[DFT-PBEsol] Sn2CdZnP3As [#1], (001) plane strained biaxially by +2%: volume = 24.7 Å³/atom
[BLYP+U] chalcopyrite ZnSnN2 [I-42d]: volume = 14.3 Å³/atom